Crystal	Symmetry	Method	Elastic stiffness constant C33 [GPa]	Elastic stiffness constant C44 [GPa]	Elastic stiffness constant C66 [GPa]	measured
C14 TiCr2	P63/mmc	r2SCAN+D3	317	59.5	95.0	-
rock-salt strontium selenide	-	r2SCAN	103	23.0	23.0	-
Mn3Al2Si3O12	Ia-3d	r2SCAN+U	309	93.1	93.1	C44 95.2 GPa (spessartite, garnet, single crystal, 298 K, 95 mol% spessartite)
cubic tantalum carbide	-	HSE06	801	202	202	C44 153 GPa (B1, single crystal, ultrasonics)
aragonite-type strontium carbonate	-	PBEsol	107	37.5	26.1	-
CsSCN	Pnma	r2SCAN	27.5	2.5	3.3	-
tephroite (manganese orthosilicate)	-	r2SCAN+rVV10	260	51.1	42.1	-
titanium(III) oxychloride (TiOCl)	Pmmn, No. 59	r2SCANh	14.5	5.8	51.6	-